Simulation summary

Q: What does DFT-r2SCAN give for orthorhombic Lu3GeS2 in Immm, No. 71?
A: The plasma frequency anisotropy ω_p,mid/ω_p,max along the principal axes is 0.92, the solar absorptance of a flat surface is 58 %, the luminous transmittance in daylight (10 nm film) is 49 %, the LSPR quality factor −ε′/ε″ (λ = 633 nm) is 0.00, the reflectivity R(λ = 633 nm) is 29 % and the reflectance contrast between polarisations at 633 nm is 3 points.

Task: estimate the DFT-r2SCAN result for tetragonal InGeTaO6 in P42nm, No. 102.
Answer: E_f -2.3 eV/atom